DFT results

HSE06 on r2SCAN geometries run on amorphous InGaZnO4, O atom (bonded to 1 In and 2 Ga; 3.46 Å from the defect) at an O vacancy holding one H (charge -1; as H on metal; the missing O was bonded to 2 In and 1 Ga; nearest metals Ga at 2.1 Å, Ga at 2.3 Å, In at 2.6 Å, In at 2.8 Å and In at 3.5 Å) (remark: such values missed their lab check; a learned potential made the glass; it may ionize in a larger cell; metals trap two of the electrons, and in HSE06 such forms are almost never as stable as charge +1) finished: ¹⁷O NMR quadrupolar coupling parameter C_Q = 4.84 MHz
r²SCAN run on amorphous InGaZnO_x (In/Ga/Zn molar ratio 4/2/3), O atom (bonded to 1 In, 1 Ga and 2 Zn; to 1 In, 1 Ga and 1 Zn without the defect; 1.45 Å from the defect) at interstitial H (charge -1; as a hydroxyl; nearest metals Ga at 2.2 Å, Zn at 2.2 Å, Ga at 2.5 Å, Zn at 2.6 Å and In at 3.1 Å) (remark: such values missed their lab check; a learned potential made the glass; metals trap two of the electrons, and in HSE06 such forms are almost never as stable as charge +1; includes a lasting rearrangement of the glass) finished: ¹⁷O NMR quadrupolar coupling parameter C_Q = -2.62 MHz, η (EFG) = 0.69
r²SCAN run on amorphous InGaZnO_x (In/Ga/Zn molar ratio 2/3/1), O atom (bonded to 2 In and 2 Ga; 4.00 Å from the defect) at interstitial H (charge +1; as a hydroxyl; nearest metals Ga at 2.4 Å, Zn at 2.8 Å, In at 2.8 Å, In at 3.4 Å and In at 3.5 Å) (remark: such values missed their lab check; a learned potential made the glass) finished: ¹⁷O NMR quadrupolar coupling parameter C_Q = -2.89 MHz, η (EFG) = 0.68
HSE06 on r2SCAN geometries run on a-In-Ga-O (cation ratio In:Ga = 3:1), O atom (bonded to 1 In and 2 Ga; 3.07 Å from the defect) at interstitial H (charge -1; as a hydroxyl; nearest metals In at 2.7 Å, In at 2.7 Å, In at 2.7 Å, Ga at 2.8 Å and In at 3.2 Å) (remark: such values missed their lab check; a learned potential made the glass; metals trap two of the electrons, and in HSE06 such forms are almost never as stable as charge +1; includes a lasting rearrangement of the glass) finished: ¹⁷O NMR quadrupolar coupling parameter C_Q = 5.24 MHz
HSE06 on r2SCAN geometries run on amorphous InGaZnO_x (In/Ga/Zn molar ratio 1/1/2), O atom (bonded to 1 Ga and 3 Zn at 1.90 to 2.04 Å), melt-quench model no. 4, without defects (remark: such values missed their lab check; a learned potential made the glass) finished: ¹⁷O NMR quadrupolar coupling parameter C_Q = -3.30 MHz
r²SCAN run on amorphous In-Zn oxide (In:Zn = 2:1), O atom (bonded to 2 In and 2 Zn at 2.03 to 2.17 Å), defect-free, quenched sample 2 (remark: such values missed their lab check; a learned potential made the glass) finished: ¹⁷O NMR quadrupolar coupling parameter C_Q = -3.39 MHz, η (EFG) = 0.77
r²SCAN run on amorphous In-Ga-Zn oxide (In:Ga:Zn = 3:1:2), O atom (bonded to 1 In and 2 Ga; 2.91 Å from the defect) at an O vacancy (charge +2; the missing O was bonded to 1 In, 1 Ga and 2 Zn; nearest metals Zn at 2.3 Å, In at 2.7 Å, Zn at 2.7 Å, Ga at 2.9 Å and Ga at 3.3 Å) (remark: such values missed their lab check; a learned potential made the glass) finished: ¹⁷O NMR quadrupolar coupling parameter C_Q = 4.89 MHz, η (EFG) = 0.67
r2SCAN with semicore states run on amorphous InGaZnO_x (In/Ga/Zn molar ratio 2/2/1), O atom (bonded to 2 In, 1 Ga and 1 Zn at 1.97 to 2.21 Å), melt-quench model no. 2, without defects (remark: such values missed their lab check; a learned potential made the glass) finished: ¹⁷O NMR quadrupolar coupling parameter C_Q = 1.82 MHz
r²SCAN run on amorphous InGaZnO_x (In/Ga/Zn molar ratio 2/1/1), O atom (bonded to 1 In, 1 Ga and 1 Zn; 3.07 Å from the defect) at an O vacancy (charge +2; the missing O was bonded to 2 In, 1 Ga and 1 Zn; nearest metals In at 2.1 Å, Zn at 2.4 Å, Ga at 2.4 Å, In at 2.7 Å and In at 3.5 Å) (remark: such values missed their lab check; a learned potential made the glass; the structure isn't a minimum in HSE06) finished: ¹⁷O NMR quadrupolar coupling parameter C_Q = 5.16 MHz, η (EFG) = 0.22
LAK on r2SCAN geometries run on amorphous InGaZnO_x (In/Ga/Zn molar ratio 5/1/3), O atom (of a hydroxyl; neighbours In at 2.18 Å (which has 6 O), In at 2.20 Å (5 O), Zn at 2.33 Å (5 O); H at 0.983 Å; 0.98 Å from the defect) at interstitial H (charge +1; as a hydroxyl; nearest metals In at 2.5 Å, In at 2.7 Å, Zn at 2.8 Å, In at 2.9 Å and In at 3.0 Å) (remark: such values missed their lab check; a learned potential made the glass) finished: ¹⁷O NMR quadrupolar coupling parameter C_Q = -5.35 MHz, η (EFG) = 0.62
HSE06 on r2SCAN geometries run on amorphous In-Ga-Zn oxide (In:Ga:Zn = 3:1:1), O atom (bonded to 4 In; 3.82 Å from the defect) at interstitial H (charge +1; as a hydroxyl; nearest metals In at 2.4 Å, In at 2.5 Å, In at 2.6 Å, Ga at 3.1 Å and In at 3.1 Å) (remark: such values missed their lab check; a learned potential made the glass) finished: ¹⁷O NMR quadrupolar coupling parameter C_Q = 2.74 MHz
r²SCAN run on a-In-Ga-O (cation ratio In:Ga = 1:5), O atom (bonded to 2 Ga; to 3 Ga without the defect; 2.50 Å from the defect) at an O vacancy (charge +2; the missing O was bonded to 2 In and 2 Ga; nearest metals Ga at 2.0 Å, In at 2.4 Å, In at 3.0 Å, Ga at 3.1 Å and In at 3.3 Å) (remark: such values missed their lab check; a learned potential made the glass; includes a lasting rearrangement of the glass; the sign means little, as η is near 1) finished: ¹⁷O NMR quadrupolar coupling parameter C_Q = 5.66 MHz, η (EFG) = 0.94
LAK on r2SCAN geometries run on amorphous InGaZnO_x (In/Ga/Zn molar ratio 1/3/2), O atom (bonded to 1 In and 2 Ga; 2.18 Å from the defect) at interstitial H (charge +1; as a hydroxyl; nearest metals Ga at 2.4 Å, Zn at 2.5 Å, Ga at 2.9 Å, In at 3.0 Å and In at 3.0 Å) (remark: such values missed their lab check; a learned potential made the glass) finished: ¹⁷O NMR quadrupolar coupling parameter C_Q = 4.51 MHz
r²SCAN run on amorphous In-Zn oxide (In:Zn = 1:3), O atom (bonded to 1 In and 3 Zn; 3.02 Å from the defect) at an O vacancy holding two H (charge 0; as two H on metals; the missing O was bonded to 1 In and 3 Zn; nearest metals Zn at 2.1 Å, Zn at 2.1 Å, Zn at 2.3 Å, In at 2.3 Å and Zn at 3.2 Å) (remark: such values missed their lab check; a learned potential made the glass) finished: ¹⁷O NMR quadrupolar coupling parameter C_Q = -1.30 MHz, η (EFG) = 0.81
HSE06 on r2SCAN geometries run on a-Ga-Zn-O (cation ratio Ga:Zn = 1:5), O atom (bonded to 4 Zn; 3.89 Å from the defect) at an O vacancy (charge 0; the missing O was bonded to 4 Zn; nearest metals Zn at 1.5 Å, Zn at 1.6 Å, Zn at 2.3 Å, Zn at 2.4 Å and Zn at 3.6 Å) (remark: such values missed their lab check; a learned potential made the glass) finished: ¹⁷O NMR quadrupolar coupling parameter C_Q = 2.01 MHz
LAK on r2SCAN geometries run on amorphous InGaZnO_x (In/Ga/Zn molar ratio 2/1/3), O atom (bonded to 1 Ga and 3 Zn; 3.13 Å from the defect) at interstitial H (charge -1; as a hydroxyl; nearest metals Ga at 2.4 Å, Zn at 2.5 Å, Zn at 2.5 Å, In at 2.5 Å and Zn at 2.6 Å) (remark: such values missed their lab check; a learned potential made the glass; it may ionize in a larger cell; metals trap two of the electrons, and in HSE06 such forms are almost never as stable as charge +1; includes a lasting rearrangement of the glass) finished: ¹⁷O NMR quadrupolar coupling parameter C_Q = -1.73 MHz
r²SCAN run on amorphous InGaZnO_x (In/Ga/Zn molar ratio 1/1/4), O atom (bonded to 1 Ga and 3 Zn; 3.02 Å from the defect) at an O vacancy (charge +2; the missing O was bonded to 1 In, 1 Ga and 1 Zn; nearest metals Ga at 1.9 Å, In at 2.1 Å, Zn at 2.3 Å, Zn at 3.2 Å and Zn at 3.3 Å) (remark: such values missed their lab check; a learned potential made the glass; includes a lasting rearrangement of the glass) finished: ¹⁷O NMR quadrupolar coupling parameter C_Q = 2.09 MHz, η (EFG) = 0.49
HSE06 on r2SCAN geometries run on amorphous InGaZnO_x (In/Ga/Zn molar ratio 5/1/6), O atom (bonded to 1 In and 3 Zn; 3.11 Å from the defect) at an O vacancy holding one H (charge +1; as H on metal; the missing O was bonded to 2 In and 2 Zn; nearest metals Zn at 2.0 Å, In at 2.3 Å, Zn at 2.4 Å, In at 2.5 Å and Zn at 2.9 Å) (remark: such values missed their lab check; a learned potential made the glass) finished: ¹⁷O NMR quadrupolar coupling parameter C_Q = 2.05 MHz
LAK on r2SCAN geometries run on amorphous In-Zn oxide (In:Zn = 1:1), O atom (bonded to 4 Zn; 3.68 Å from the defect) at interstitial H (charge +1; as a hydroxyl; nearest metals Zn at 2.5 Å, Zn at 2.6 Å, Zn at 2.6 Å, Zn at 2.7 Å and Zn at 2.7 Å) (remark: such values missed their lab check; a learned potential made the glass; the structure isn't a minimum in HSE06; includes a lasting rearrangement of the glass) finished: ¹⁷O NMR quadrupolar coupling parameter C_Q = -1.13 MHz
r²SCAN run on a-In-Zn-O (cation ratio In:Zn = 1:2), O atom (bonded to 2 In and 2 Zn; 3.47 Å from the defect) at interstitial H (charge -1; as H on metal; nearest metals In at 1.9 Å, In at 1.9 Å, In at 3.1 Å, Zn at 3.1 Å and Zn at 3.2 Å) (remark: such values missed their lab check; a learned potential made the glass; usually not the lowest form at this charge) finished: ¹⁷O NMR quadrupolar coupling parameter C_Q = -1.06 MHz, η (EFG) = 0.86
HSE06 on r2SCAN geometries run on amorphous In-Ga-Zn oxide (In:Ga:Zn = 2:1:2), O atom (bonded to 1 In and 2 Ga; 1.61 Å from the defect) at interstitial H (charge -1; as a hydroxyl; nearest metals Zn at 2.4 Å, Ga at 2.5 Å, Ga at 2.6 Å, In at 2.8 Å and Ga at 2.8 Å) (remark: such values missed their lab check; a learned potential made the glass; the structure isn't a minimum in HSE06; it may ionize in a larger cell; metals trap two of the electrons, and in HSE06 such forms are almost never as stable as charge +1; includes a lasting rearrangement of the glass) finished: ¹⁷O NMR quadrupolar coupling parameter C_Q = -3.72 MHz
r2SCAN with semicore states run on a-Ga-Zn-O (cation ratio Ga:Zn = 1:2), O atom (bonded to 4 Zn at 1.92 to 2.00 Å), melt-quench model no. 2, without defects (remark: such values missed their lab check; a learned potential made the glass) finished: ¹⁷O NMR quadrupolar coupling parameter C_Q = 2.06 MHz
LAK on r2SCAN geometries run on amorphous In-Ga-Zn oxide (In:Ga:Zn = 4:1:1), O atom (bonded to 4 In; to 3 In and 1 Zn without the defect; 2.35 Å from the defect) at an O vacancy holding one H (charge -1; as H on metal; the missing O was bonded to 3 In and 1 Zn; nearest metals Ga at 1.7 Å, In at 1.7 Å, In at 2.5 Å, In at 2.9 Å and Zn at 3.2 Å) (remark: such values missed their lab check; a learned potential made the glass; metals trap two of the electrons, and in HSE06 such forms are almost never as stable as charge +1) finished: ¹⁷O NMR quadrupolar coupling parameter C_Q = -2.07 MHz
HSE06 on r2SCAN geometries run on amorphous InGaZnO_x (In/Ga/Zn molar ratio 1/3/6), O atom (bonded to 1 Ga and 3 Zn; 3.17 Å from the defect) at an O vacancy holding two H (charge +2; as one H on metal and a hydroxyl; the missing O was bonded to 1 Ga and 3 Zn; nearest metals Ga at 1.8 Å, Zn at 2.1 Å, Zn at 2.3 Å, Zn at 2.8 Å and Zn at 3.3 Å) (remark: such values missed their lab check; a learned potential made the glass; the structure isn't a minimum in HSE06) finished: ¹⁷O NMR quadrupolar coupling parameter C_Q = -2.83 MHz